DFT (r2SCAN) predicts that Hf2GaC in P6_3/mmc has an E_form of -0.87 eV per atom. r²SCAN+rVV10 predicts that Hg4Se3Te in R-3m has an E_form of -0.12 eV per atom. vdW-DF3-opt2 predicts that SbAsTeSe2 in Cm (remark: doubtful: it includes the strain energy of another functional's geometry) has an E_form of -0.12 eV per atom. DFT (PBEsol) predicts that Ag4CaBi2 in R-3m has an E_form of -0.19 eV per atom.